## Ag1 P1 S4 Zn1 (Pna2$_{1}$, orthorhombic), electrons
HSE06 + spin-orbit coupling results
Seebeck coefficient at 600 K and a carrier concentration of 1e+18 cm⁻³: -678 uV/K
Seebeck coefficient at 600 K and a carrier concentration of 1e+19 cm⁻³: -480 uV/K
Seebeck coefficient at 600 K and a carrier concentration of 1e+20 cm⁻³: -286 uV/K
Seebeck coefficient at 600 K and a carrier concentration of 1e+21 cm⁻³: -113 uV/K

## Ba1 F5 Sb1 (Pbcm, orthorhombic), holes
HSE06 + spin-orbit coupling results
Seebeck coefficient at 600 K and a carrier concentration of 1e+18 cm⁻³: 696 uV/K
Seebeck coefficient at 600 K and a carrier concentration of 1e+19 cm⁻³: 498 uV/K
Seebeck coefficient at 600 K and a carrier concentration of 1e+20 cm⁻³: 301 uV/K
Seebeck coefficient at 600 K and a carrier concentration of 1e+21 cm⁻³: 123 uV/K

## Ge1 In2 Se1 (I$\bar{4}$2d, tetragonal), holes
HSE06 + spin-orbit coupling results
Seebeck coefficient at 600 K and a carrier concentration of 1e+18 cm⁻³: 458 uV/K
Seebeck coefficient at 600 K and a carrier concentration of 1e+19 cm⁻³: 456 uV/K
Seebeck coefficient at 600 K and a carrier concentration of 1e+20 cm⁻³: 268 uV/K
Seebeck coefficient at 600 K and a carrier concentration of 1e+21 cm⁻³: 108 uV/K

## LiAlMo$_{2}$O$_{8}$ (lithium aluminum molybdate) (P$\bar{1}$, triclinic), electrons
r²SCAN + spin-orbit coupling results
remark: The electrons are so heavy that they may hop rather than move in bands, which the calculation assumes
Seebeck coefficient at 600 K and a carrier concentration of 1e+18 cm⁻³: -800 uV/K
Seebeck coefficient at 600 K and a carrier concentration of 1e+19 cm⁻³: -602 uV/K
Seebeck coefficient at 600 K and a carrier concentration of 1e+20 cm⁻³: -404 uV/K
Seebeck coefficient at 600 K and a carrier concentration of 1e+21 cm⁻³: -207 uV/K

## Ba$_{2}$V$_{2}$O$_{7}$ (barium divanadate) (P$\bar{1}$, triclinic), holes
HSE06 + spin-orbit coupling results
Seebeck coefficient at 600 K and a carrier concentration of 1e+18 cm⁻³: 761 uV/K
Seebeck coefficient at 600 K and a carrier concentration of 1e+19 cm⁻³: 563 uV/K
Seebeck coefficient at 600 K and a carrier concentration of 1e+20 cm⁻³: 364 uV/K
Seebeck coefficient at 600 K and a carrier concentration of 1e+21 cm⁻³: 161 uV/K

## Al1 O6 Sc1 W1 (P$\bar{3}$1c, trigonal), electrons
r²SCAN + spin-orbit coupling results
Seebeck coefficient at 600 K and a carrier concentration of 1e+18 cm⁻³: -724 uV/K
Seebeck coefficient at 600 K and a carrier concentration of 1e+19 cm⁻³: -526 uV/K
Seebeck coefficient at 600 K and a carrier concentration of 1e+20 cm⁻³: -330 uV/K
Seebeck coefficient at 600 K and a carrier concentration of 1e+21 cm⁻³: -145 uV/K

## Ag2 Cu1 Sb1 Se4 (I$\bar{4}$2m, tetragonal), holes
r²SCAN + spin-orbit coupling results
remark: The undoped crystal's own electrons and holes change the coefficient by 10 μV/K or more up to 10²⁰ per cm³ at 300 K, up to 10²¹ at 600 K and up to 10²¹ at 900 K, and the second set's often at heavier doping and lower temperature too. Those values hang on the overlap, and on giving electrons and holes the same relaxation time. r2SCAN can close a real gap
Seebeck coefficient at 600 K and a carrier concentration of 1e+18 cm⁻³: 16 uV/K
Seebeck coefficient at 600 K and a carrier concentration of 1e+19 cm⁻³: 17 uV/K
Seebeck coefficient at 600 K and a carrier concentration of 1e+20 cm⁻³: 29 uV/K
Seebeck coefficient at 600 K and a carrier concentration of 1e+21 cm⁻³: 74 uV/K

## As3 Br1 O6 Pb2 (P2$_{1}$/m, monoclinic), electrons
HSE06 + spin-orbit coupling results
Seebeck coefficient at 600 K and a carrier concentration of 1e+18 cm⁻³: -675 uV/K
Seebeck coefficient at 600 K and a carrier concentration of 1e+19 cm⁻³: -477 uV/K
Seebeck coefficient at 600 K and a carrier concentration of 1e+20 cm⁻³: -282 uV/K
Seebeck coefficient at 600 K and a carrier concentration of 1e+21 cm⁻³: -107 uV/K

## Cu2 Se4 Si1 Sr1 (I222, orthorhombic), electrons
r²SCAN + spin-orbit coupling results
remark: The undoped crystal's own electrons and holes change the coefficient by 10 μV/K or more up to 10¹⁸ per cm³ at 900 K, and the second set's often at heavier doping and lower temperature too. Those values hang on the gap, and on giving electrons and holes the same relaxation time. r2SCAN usually makes a gap too narrow. HSE06 gives these bands a gap of 1.31 eV
Seebeck coefficient at 600 K and a carrier concentration of 1e+18 cm⁻³: -463 uV/K
Seebeck coefficient at 600 K and a carrier concentration of 1e+19 cm⁻³: -271 uV/K
Seebeck coefficient at 600 K and a carrier concentration of 1e+20 cm⁻³: -106 uV/K

## beta-gallium monoselenide (P6$_{3}$/mmc, hexagonal), electrons
HSE06 + spin-orbit coupling results
Seebeck coefficient at 600 K and a carrier concentration of 1e+18 cm⁻³: -642 uV/K
Seebeck coefficient at 600 K and a carrier concentration of 1e+19 cm⁻³: -444 uV/K
Seebeck coefficient at 600 K and a carrier concentration of 1e+20 cm⁻³: -254 uV/K
Seebeck coefficient at 600 K and a carrier concentration of 1e+21 cm⁻³: -88 uV/K

## Rb2BeF4 (Pnma), electrons
r²SCAN + spin-orbit coupling results
Seebeck coefficient at 600 K and a carrier concentration of 1e+18 cm⁻³: -496 uV/K
Seebeck coefficient at 600 K and a carrier concentration of 1e+19 cm⁻³: -300 uV/K
Seebeck coefficient at 600 K and a carrier concentration of 1e+20 cm⁻³: -126 uV/K

## zinc-blende beryllium monosulfide, holes
r²SCAN + spin-orbit coupling results
Seebeck coefficient at 600 K and a carrier concentration of 1e+18 cm⁻³: 679 uV/K
Seebeck coefficient at 600 K and a carrier concentration of 1e+19 cm⁻³: 482 uV/K
Seebeck coefficient at 600 K and a carrier concentration of 1e+20 cm⁻³: 288 uV/K
Seebeck coefficient at 600 K and a carrier concentration of 1e+21 cm⁻³: 120 uV/K

## Ge1 In2 Te4 (I$\bar{4}$, tetragonal), holes
r²SCAN + spin-orbit coupling results
remark: The undoped crystal's own electrons and holes change the coefficient by 10 μV/K or more up to 10¹⁸ per cm³ at 600 K and up to 10¹⁹ at 900 K, and the second set's often at heavier doping and lower temperature too. Those values, of which some even have their sign reversed, hang on the gap, and on giving electrons and holes the same relaxation time. r2SCAN usually makes a gap too narrow. HSE06 gives these bands a gap of 0.99 eV
Seebeck coefficient at 600 K and a carrier concentration of 1e+18 cm⁻³: 613 uV/K
Seebeck coefficient at 600 K and a carrier concentration of 1e+19 cm⁻³: 496 uV/K
Seebeck coefficient at 600 K and a carrier concentration of 1e+20 cm⁻³: 300 uV/K
Seebeck coefficient at 600 K and a carrier concentration of 1e+21 cm⁻³: 110 uV/K

## Ba1 N2 Ti1 (P4/nmm, tetragonal), electrons
r²SCAN + spin-orbit coupling results
remark: The undoped crystal's own electrons and holes change the coefficient by 10 μV/K or more up to 10¹⁸ per cm³ at 900 K, and the second set's often at heavier doping and lower temperature too. Those values hang on the gap, and on giving electrons and holes the same relaxation time. r2SCAN usually makes a gap too narrow. HSE06 gives these bands a gap of 1.74 eV
Seebeck coefficient at 600 K and a carrier concentration of 1e+18 cm⁻³: -518 uV/K
Seebeck coefficient at 600 K and a carrier concentration of 1e+19 cm⁻³: -320 uV/K
Seebeck coefficient at 600 K and a carrier concentration of 1e+20 cm⁻³: -127 uV/K

## wurtzite-stannite Cu$_{2}$HgGeS$_{4}$ (Pmn2$_{1}$, orthorhombic), holes
r²SCAN + spin-orbit coupling results
remark: The undoped crystal's own electrons and holes change the coefficient by 10 μV/K or more up to 10¹⁹ per cm³ at 600 K and up to 10²⁰ at 900 K, and the second set's often at heavier doping and lower temperature too. Those values, of which some even have their sign reversed, hang on the gap, and on giving electrons and holes the same relaxation time. r2SCAN usually makes a gap too narrow. HSE06 gives these bands a gap of 1.18 eV
Seebeck coefficient at 600 K and a carrier concentration of 1e+18 cm⁻³: -103 uV/K
Seebeck coefficient at 600 K and a carrier concentration of 1e+19 cm⁻³: 427 uV/K
Seebeck coefficient at 600 K and a carrier concentration of 1e+20 cm⁻³: 285 uV/K
Seebeck coefficient at 600 K and a carrier concentration of 1e+21 cm⁻³: 126 uV/K

## BaCu2GeSeS3 (P1), holes
r²SCAN + spin-orbit coupling results
remark: The undoped crystal's own electrons and holes change the coefficient by 10 μV/K or more up to 10¹⁸ per cm³ at 900 K, and the second set's often at heavier doping and lower temperature too. Those values hang on the gap, and on giving electrons and holes the same relaxation time. r2SCAN usually makes a gap too narrow. HSE06 gives these bands a gap of 1.60 eV
Seebeck coefficient at 600 K and a carrier concentration of 1e+18 cm⁻³: 541 uV/K
Seebeck coefficient at 600 K and a carrier concentration of 1e+19 cm⁻³: 345 uV/K
Seebeck coefficient at 600 K and a carrier concentration of 1e+20 cm⁻³: 163 uV/K
Seebeck coefficient at 600 K and a carrier concentration of 1e+21 cm⁻³: 46 uV/K

## Bi1 Ge1 Te3 (P$\bar{3}$1m, trigonal), electrons
r²SCAN + spin-orbit coupling results
remark: The undoped crystal's own electrons and holes change the coefficient by 10 μV/K or more up to 10¹⁸ per cm³ at 300 K, up to 10¹⁹ at 600 K and up to 10¹⁹ at 900 K, and the second set's often at heavier doping and lower temperature too. Those values hang on the gap, and on giving electrons and holes the same relaxation time. r2SCAN usually makes a gap too narrow. HSE06 gives these bands a gap of 0.08 eV
Seebeck coefficient at 600 K and a carrier concentration of 1e+18 cm⁻³: -91 uV/K
Seebeck coefficient at 600 K and a carrier concentration of 1e+19 cm⁻³: -160 uV/K
Seebeck coefficient at 600 K and a carrier concentration of 1e+20 cm⁻³: -114 uV/K

## Ca3 Hf4 O12 Sr1 (Pm, monoclinic), electrons
r²SCAN + spin-orbit coupling results
Seebeck coefficient at 600 K and a carrier concentration of 1e+18 cm⁻³: -616 uV/K
Seebeck coefficient at 600 K and a carrier concentration of 1e+19 cm⁻³: -419 uV/K
Seebeck coefficient at 600 K and a carrier concentration of 1e+20 cm⁻³: -236 uV/K
Seebeck coefficient at 600 K and a carrier concentration of 1e+21 cm⁻³: -106 uV/K

## Ca3Pb (Pm-3m), electrons
HSE06 + spin-orbit coupling results
Seebeck coefficient at 600 K and a carrier concentration of 1e+18 cm⁻³: -39 uV/K
Seebeck coefficient at 600 K and a carrier concentration of 1e+19 cm⁻³: -40 uV/K
Seebeck coefficient at 600 K and a carrier concentration of 1e+20 cm⁻³: -53 uV/K
Seebeck coefficient at 600 K and a carrier concentration of 1e+21 cm⁻³: -41 uV/K

## Bi1 Lu1 O4 (P2$_{1}$/c, monoclinic), electrons
HSE06 + spin-orbit coupling results
Seebeck coefficient at 600 K and a carrier concentration of 1e+18 cm⁻³: -463 uV/K
Seebeck coefficient at 600 K and a carrier concentration of 1e+19 cm⁻³: -269 uV/K
Seebeck coefficient at 600 K and a carrier concentration of 1e+20 cm⁻³: -106 uV/K

## As1 O1 Sb1 Sr4 (I4mm, tetragonal), electrons
HSE06 + spin-orbit coupling results
Seebeck coefficient at 600 K and a carrier concentration of 1e+18 cm⁻³: -441 uV/K
Seebeck coefficient at 600 K and a carrier concentration of 1e+19 cm⁻³: -249 uV/K
Seebeck coefficient at 600 K and a carrier concentration of 1e+20 cm⁻³: -96 uV/K

## Pb2SiO4 (P-1), holes
HSE06 + spin-orbit coupling results
Seebeck coefficient at 600 K and a carrier concentration of 1e+18 cm⁻³: 672 uV/K
Seebeck coefficient at 600 K and a carrier concentration of 1e+19 cm⁻³: 474 uV/K
Seebeck coefficient at 600 K and a carrier concentration of 1e+20 cm⁻³: 279 uV/K
Seebeck coefficient at 600 K and a carrier concentration of 1e+21 cm⁻³: 97 uV/K

## Bi$_{2}$Se$_{3}$ (bismuth triselenide) (P2$_{1}$/m, monoclinic), electrons
HSE06 + spin-orbit coupling results
Seebeck coefficient at 600 K and a carrier concentration of 1e+18 cm⁻³: -462 uV/K
Seebeck coefficient at 600 K and a carrier concentration of 1e+19 cm⁻³: -290 uV/K
Seebeck coefficient at 600 K and a carrier concentration of 1e+20 cm⁻³: -148 uV/K
Seebeck coefficient at 600 K and a carrier concentration of 1e+21 cm⁻³: -25 uV/K

## hexagonal holmium(III) hydride, holes
HSE06 results
Seebeck coefficient at 600 K and a carrier concentration of 1e+18 cm⁻³: 79 uV/K
Seebeck coefficient at 600 K and a carrier concentration of 1e+19 cm⁻³: 213 uV/K
Seebeck coefficient at 600 K and a carrier concentration of 1e+20 cm⁻³: 89 uV/K

## ErAs (Fm-3m), electrons
HSE06 results
Seebeck coefficient at 600 K and a carrier concentration of 1e+18 cm⁻³: -11 uV/K
Seebeck coefficient at 600 K and a carrier concentration of 1e+19 cm⁻³: -11 uV/K
Seebeck coefficient at 600 K and a carrier concentration of 1e+20 cm⁻³: -13 uV/K
Seebeck coefficient at 600 K and a carrier concentration of 1e+21 cm⁻³: -25 uV/K

## N2 Si1 (Pa$\bar{3}$, cubic), electrons
HSE06 + spin-orbit coupling results
Seebeck coefficient at 600 K and a carrier concentration of 1e+18 cm⁻³: -729 uV/K
Seebeck coefficient at 600 K and a carrier concentration of 1e+19 cm⁻³: -531 uV/K
Seebeck coefficient at 600 K and a carrier concentration of 1e+20 cm⁻³: -335 uV/K
Seebeck coefficient at 600 K and a carrier concentration of 1e+21 cm⁻³: -160 uV/K

## Ag1 P2 S6 Y1 (P$\bar{3}$1c, trigonal), holes
r²SCAN + spin-orbit coupling results
Seebeck coefficient at 600 K and a carrier concentration of 1e+18 cm⁻³: 784 uV/K
Seebeck coefficient at 600 K and a carrier concentration of 1e+19 cm⁻³: 586 uV/K
Seebeck coefficient at 600 K and a carrier concentration of 1e+20 cm⁻³: 388 uV/K
Seebeck coefficient at 600 K and a carrier concentration of 1e+21 cm⁻³: 193 uV/K

## Ca2 In1 Nb1 O6 (P2$_{1}$/c, monoclinic), electrons
HSE06 + spin-orbit coupling results
Seebeck coefficient at 600 K and a carrier concentration of 1e+18 cm⁻³: -640 uV/K
Seebeck coefficient at 600 K and a carrier concentration of 1e+19 cm⁻³: -443 uV/K
Seebeck coefficient at 600 K and a carrier concentration of 1e+20 cm⁻³: -258 uV/K
Seebeck coefficient at 600 K and a carrier concentration of 1e+21 cm⁻³: -111 uV/K

## Cd7 Mg1 O8 (P3m1, trigonal), electrons
HSE06 + spin-orbit coupling results
Seebeck coefficient at 600 K and a carrier concentration of 1e+18 cm⁻³: -386 uV/K
Seebeck coefficient at 600 K and a carrier concentration of 1e+19 cm⁻³: -198 uV/K
Seebeck coefficient at 600 K and a carrier concentration of 1e+20 cm⁻³: -65 uV/K

## tetragonal barium yttrium tantalate, holes
HSE06 + spin-orbit coupling results
Seebeck coefficient at 600 K and a carrier concentration of 1e+18 cm⁻³: 829 uV/K
Seebeck coefficient at 600 K and a carrier concentration of 1e+19 cm⁻³: 631 uV/K
Seebeck coefficient at 600 K and a carrier concentration of 1e+20 cm⁻³: 433 uV/K
Seebeck coefficient at 600 K and a carrier concentration of 1e+21 cm⁻³: 235 uV/K

## luzonite Cu$_{3}$AsS$_{4}$, electrons
HSE06 + spin-orbit coupling results
Seebeck coefficient at 600 K and a carrier concentration of 1e+18 cm⁻³: -543 uV/K
Seebeck coefficient at 600 K and a carrier concentration of 1e+19 cm⁻³: -356 uV/K
Seebeck coefficient at 600 K and a carrier concentration of 1e+20 cm⁻³: -177 uV/K
Seebeck coefficient at 600 K and a carrier concentration of 1e+21 cm⁻³: -63 uV/K

## Cl1 Lu1 O4 W1 (P$\bar{1}$, triclinic), holes
r²SCAN + spin-orbit coupling results
Seebeck coefficient at 600 K and a carrier concentration of 1e+18 cm⁻³: 749 uV/K
Seebeck coefficient at 600 K and a carrier concentration of 1e+19 cm⁻³: 550 uV/K
Seebeck coefficient at 600 K and a carrier concentration of 1e+20 cm⁻³: 352 uV/K
Seebeck coefficient at 600 K and a carrier concentration of 1e+21 cm⁻³: 147 uV/K